Calculations on the (10-10) surface of UPdSn (space group P63/mmc) (17.0 Å film) with DFT (PBEsol) yield an electronic density of states near the Fermi level (within about 0.2 eV) of 1.532 states/eV per atom, a degree of spin polarisation around EF of 58.31 % and a max. atomic spin moment ms of 2.219 μB.
With PET-OMAD-S (machine-learned potential), we obtain for Pb substituting for Tl (Pb_Tl) in AgCuTl2Cl6 (space group I4/mmm, No. 139) (1 in 8) an energy of substitution of -0.63 eV.
With r2SCAN meta-GGA, we obtain for a (1 1 0)-oriented surface of Hf5NbFe4 (space group P4/mmm, No. 123) (4.4 Å film) a surface energy per unit area of 2.23 J m-2.
With HISS, we obtain for a (1 1 0)-oriented surface of SrCa3Zn2 (space group P4mm, No. 99) (7.9 Å film) (remark: doubtful: it includes the strain energy of another functional's geometry) a surface energy per unit area of 0.51 J m-2.
Calculations on a (11-20)-oriented surface of barium nitride hydride (space group P-3m1, No. 164) (9.6 Å film) with HSE06 hybrid DFT yield a calculated direct band gap of 1.183 eV.
With HSE06 hybrid DFT, we obtain for a (1 0 0)-oriented surface of SnPtO4 (space group Cmmm, No. 65) (13.1 Å film) a conduction band minimum below the vacuum level of 6.72 eV.
Calculations on Ra2NaAg3Si2S8 (space group P2, No. 3) with PET-MAD-S 1.6 (machine-learned potential) yield a B0 of 45 GPa.
Calculations on a neutral vacancy on the Zr sublattice (V_Zr) in ZrNb2MoN4 (space group P3m1, No. 156) (32-atom cell, from the pure elements) with AM05 (remark: doubtful: it includes the strain energy of another functional's geometry) yield a ΔEf of 1.48 eV.
With r2SCAN meta-GGA, we obtain for Tl substituting for Al (Tl_Al) in β-Mn-type Mo3Al2C (1 in 8) an electronic density of states near the Fermi level (within about 0.4 eV) of 0.616 states/eV per atom.
Calculations on In substituting for Mg (In_Mg) in MgPtO3 (space group R3c, No. 161) (1 in 8) with SCAN (remark: doubtful: the moment doesn't fit the electron count, so bands are partly filled on this k-mesh) yield a total spin magnetic moment of the cell of 0.587 μB and a max. atomic spin moment ms of 0.057 μB.
Calculations on CoCu2Al4 (space group Cm) with EAM (force field) (remark: without LO-TO splitting) yield a top zone-centre optical mode of 308 1/cm.
Calculations on BaMgH4 (space group Cmcm, No. 63) with DFT (PBEsol) yield an enthalpy of formation of -0.45 eV per atom.
With r2SCAN+SOC, we obtain for Te substituting for Sn (Te_Sn) in cubic stannic oxide (space group Pa-3, No. 205) (1 in 8) an energy of substitution of 3.40 eV.
With DFT-LDA, we obtain for B11 TiAu (space group P4/nmm, No. 129) an electronic density of states near the Fermi level (within about 0.4 eV) of 0.584 states/eV per atom.
With r2SCAN meta-GGA, we obtain for Li substituting for Zn (site 3 of 5) in CdZn5Se3Te3 (space group Cm) (1 in 15) an energy of substitution of -0.18 eV.
Calculations on Al substituting for Ga (Al_Ga) in Ga4NPAs2 (space group I-42m, No. 121) (1 in 16) with r2SCAN meta-GGA yield a lattice parameter a of 5.330 Å, a unit-cell edge length c of 10.54 Å, an average distance from the dopant site to its nearest neighbor of 1.922 Å and a relative variation of the volume per atom of -0.113 %.
Calculations on In substituting for Zn (In_Zn) (next to 4 Ir and 6 Zn) in LaIr4Zn8 (space group C2/m, No. 12) (1 in 16) with vdW-DF-C09 yield an electronic density of states near the Fermi level (within about 0.4 eV) of 0.419 states/eV per atom.
With r2SCAN+D3(BJ)-ATM, we obtain for a (0 1 0)-oriented surface of Ta2Ti3C5 (space group Immm, No. 71) (8.7 Å film) a surface energy per unit area of 1.98 J m-2.
Calculations on TiNbNi (space group Ima2, No. 46) with DFT (PBEsol) yield an electronic density of states near the Fermi level (within about 0.4 eV) of 1.106 states/eV per atom.
Calculations on Ta substituting for Fe in bcc Fe (space group Im-3m) (3.12% Ta) with DFT (PBEsol) yield a lattice parameter a of 2.805 Å, an average nearest-neighbor distance at the 8-coordinate dopant site of 2.488 Å and a relative variation of the volume per atom of 1.902 %.
Calculations on Al substituting for V in HfV2O6 (space group C2/m) (1 in 6) with HSE06 hybrid DFT yield a lattice parameter a of 10.41 Å, a unit-cell edge length b of 3.361 Å, a unit-cell edge length c of 7.064 Å, an average nearest-neighbor distance at the 5-coordinate dopant site of 1.909 Å and a relative variation of the volume per atom of 0.175 %.
With rVV10, we obtain for a two-dimensional structure of Zr3TaSe8 (space group C2/m, No. 12) (1 layer) an electron work function of 5.18 eV.
With DFT (PBEsol), we obtain for Rh5NiIn6 (space group P2/m) a B0 of 168 GPa.
Calculations on beta-MoSi2 (space group P6222) with r2SCAN meta-GGA yield a calculated ε(lowest unoccupied) − ε(highest occupied) of 0.152 eV.
With r2SCAN meta-GGA, we obtain for Zr substituting for Y (Zr_Y) in yttrium disulfide (space group C2/m, No. 12) (1 in 8) a total spin magnetic moment of the cell of 1 μB and a max. atomic spin moment ms of 0.471 μB.
With DFT (PBEsol), we obtain for Ag substituting for Si (Ag_Si) in C54-titanium disilicide (1 in 24) an electronic density of states near the Fermi level (within about 0.4 eV) of 0.441 states/eV per atom.
With HSEsol, we obtain for MgZr3C2 (space group P63/mmc, No. 194) an electronic density of states near the Fermi level (within about 0.4 eV) of 0.411 states/eV per atom.
Calculations on Hf substituting for La (Hf_La) (12-fold site) in La2Sn5 (space group P2/m, No. 10) (1 in 8) with DFT (PBEsol) yield an energy of substitution of 2.35 eV.
With HSE06 hybrid DFT, we obtain for Ga substituting for Zn (Ga_Zn) in AgCuZnGeTe4 (space group I-4, No. 82) (1 in 5) an electronic density of states near the Fermi level (within about 0.4 eV) of 0.133 states/eV per atom.
Calculations on a neutral Ti-on-In antisite in Ti4ZnInO2 (space group P-6m2) (32-atom cell, from the pure elements) with SevenNet-l3i5 (machine-learned potential) yield a ΔEf of -0.64 eV.
Calculations on indium niobate (space group C2/m, No. 12) with HSE06 hybrid DFT yield a calculated maximum bandgap in the neighbourhood of the Fermi energy of 5.056 eV and a calculated ε(lowest unoccupied) − ε(highest occupied) of 5.056 eV.
With HSE06 hybrid DFT, we obtain for a neutral vacancy on the N sublattice (V_N) (site 2 of 7) in YSc5InN7 (space group Cm, No. 8) (28-atom cell, from the pure elements) (remark: doubtful: it includes the strain energy of another functional's geometry) a ΔEf of 3.20 eV.